- initially bare Cu(111), then modified (added F: 9.1 per nm²), recoil ejection of CuF from the surface, kick along the outward normal to the group CuF as a whole with ligands that it shared with its neighbours, which has 9 Cu-Cu, 1 Cu-F and 2 F-Cu bonds to the surface and whose Cu lies 1.33 Å below the highest atom, 0.66 nm² cell at 0 K, one trajectory after a recoil of 6.213 eV: r²SCAN molecular dynamics (remark: may be off, as the trajectory didn't conserve energy well) force pulling the CuF back (at 14.7 fs) 2.44 eV/Å, force pulling the CuF back (at 29.21 fs) 1.93 eV/Å, force pulling the CuF back (at 46.89 fs) 1.42 eV/Å, force pulling the CuF back (at 64.09 fs) 1.48 eV/Å, force pulling the CuF back (at 85.97 fs) 1.16 eV/Å, force pulling the CuF back (at 112.09 fs) 0.63 eV/Å